Calculated properties

At the r2SCAN level, Nb4PdIn (Cmmm) shows a shear modulus of 59.6 GPa, a Young's modulus of 160 GPa, a Poisson ratio of 0.34, a density of 9.19 g/cm³, a hydrostatic bulk modulus of 164 GPa and a universal anisotropy index of 0.36. According to r2SCAN, MgAgAu2 (I-4m2) has a shear modulus of 33.5 GPa, a Young's modulus of 91.5 GPa, a Poisson ratio of 0.37, a density of 12.6 g/cm³, a hydrostatic bulk modulus of 114 GPa and a universal anisotropy index of 0.91. At the r2SCAN+rVV10 level, SnY2As (Cmcm, No. 63) shows a shear modulus of 46.0 GPa, a Young's modulus of 115 GPa, a Poisson ratio of 0.25, a density of 5.93 g/cm³, a hydrostatic bulk modulus of 76.0 GPa and a universal anisotropy index of 0.95. According to r2SCAN, In8Pd4Ca (I4/mmm, No. 139) has a shear modulus of 36.5 GPa, a Young's modulus of 96.3 GPa, a Poisson ratio of 0.32, a density of 8.64 g/cm³, a hydrostatic bulk modulus of 88.8 GPa and a universal anisotropy index of 0.13.